HSE06 gives LaSc$_{2}$Zn in #99 a calculated band gap of 0.0 eV.
AM05 predicts that body-centered cubic Li has a density of states N(E) averaged over approximately E$_{F}$ ± 0.4 eV of 0.487 states/eV per atom.